First-principles data

According to PET-MAD-S 1.6 (machine-learned potential), rhombohedral ordered In₀.₂₅Ga₀.₅Al₀.₂₅Sb (R3m, No. 160) has an average volume per atom of 30.6 Å^3/atom.
At the PET-OMat-S (machine-learned potential) level, rhombohedral Bi₂CoGeO₆ (R3, No. 146) ((0001)-plane biaxial strain: -0.75%) shows an average volume per atom of 12.5 Å^3/atom.
According to PET-OMat-S (machine-learned potential), orthorhombic Fe₂Ni₃Pd₂Ru (Pmm2, No. 25) ((010)-plane biaxial strain: -1.5%) has an average volume per atom of 12.5 Å^3/atom.
At the PBE+D3(BJ) level, orthorhombic ordered TiCl₁.₅I₁.₅ (Amm2, No. 38) (-1% [100] uniaxial strain) shows an average volume per atom of 29.3 Å^3/atom.
At the MACE-MPA-0 (machine-learned potential) level, TiNbO4 (Cmmm) shows an average volume per atom of 11.5 Å^3/atom.
According to EAM (force field), cubic AgCo (Pm3̄m, No. 221) has an average volume per atom of 14.2 Å^3/atom.
According to DFT-PBEsol, rhombohedral I₃Li₂ (R3̄c, No. 167) has an average volume per atom of 28.8 Å^3/atom.
According to DFT-PBE, triclinic As₂BiO₁₀Sb (P1̄, No. 2) ((100)-plane biaxial strain: +2%) has an average volume per atom of 15.3 Å^3/atom.
According to DFT-PBEsol, rhombohedral CsLaS₂ (R3̄m, No. 166) ((0001)-plane biaxial strain: +3%) has an average volume per atom of 32.6 Å^3/atom.
At the vdW-DF-C09 level, hexagonal Au₂In (P6₃/mmc, No. 194) shows an average volume per atom of 18.8 Å^3/atom.
At the DFT-r2SCAN level, A15 V3Ga (Pm-3n) shows an average volume per atom of 13.4 Å^3/atom.
At the PET-OMat-S (machine-learned potential) level, monoclinic In₂Ni₃Sb₂ (Cm, No. 8) ((010)-plane biaxial strain: +3%) shows an average volume per atom of 18.7 Å^3/atom.